Calculated properties

We ran PET-MAD-S 1.6 (machine-learned potential) on zinc blende SnGe (pressure: 6 GPa) and found that its volume is 26.4 Å^3/atom.